Calculated properties

compound  space group  functional  first-neighbor distance r(Hf–O) [Å]  first-neighbor distance r(La–O) [Å]
La2HfO5  C2/c  r²SCAN  2.07  2.34